HSE06 run on 4H-SiC, C self-interstitial, 4H polytype, charge -1, spin 1/2, about Cs symmetry, nucleus: C with 4 Si at 1.86 to 1.89 Å, 2.79 Å from the atom with the most spin, mean of 2 alike finished: ¹³C Fermi contact term a = 16.4 MHz, b(¹³C) (where A∥ = a + 2b) = 2.48 MHz, ∫(ρ↑ − ρ↓) dV over the atom's Voronoi cell = 0.024 electrons, s-projected spin magnetization within the atom's PAW sphere = 0.003 electrons, p-projected spin magnetization within the atom's PAW sphere = 0.011 electrons